Simulation summary

formula  space group  system  functional  remark  ⁹¹Zr nuclear quadrupole coupling constant (NQCC) [MHz]  spin density integrated over the atom's Voronoi cell [electrons]
HfZrO4  Pc  C on O's site next to a vacancy of O, polar orthorhombic phase, Hf and Zr in alternate (001) planes, charge -1, spin 1/2, on the O site with 1 Hf and 2 Zr at a mean 2.11 Å and the O site with 2 Hf and 2 Zr at a mean 2.19 Å, about C1 symmetry, nucleus: Zr with 6 O at 2.11 to 2.23 Å, with the most spin  DD-PBE0 on HSE06 geometries  this charge is never the stable one  -48.9  0.347